Simulation summary

HISS run on C3H5N9 (P-1), -2% biaxial strain in the (001) plane finished: calculated band gap = 5.20 eV
DFT-r2SCAN run on Zr2Ti3Ge4 (P21/c), +2.4% biaxial strain in the (001) plane finished: volume = 17.7 Å³/atom